r²SCAN+rVV10 run on Ru(10-10) with its terrace covered by 1.1 Cl per nm², etch step *RuOCl2 + *Cl → RuOCl3(g) (the Ru is an adatom, and takes Cl from the terrace), 0.92 nm² cell (remark: not checked against measurements; r2SCAN+rVV10's magnetism here may be an artefact; the open-shell product is less sure) finished: ΔE_rxn (to separated products) = 8.27 eV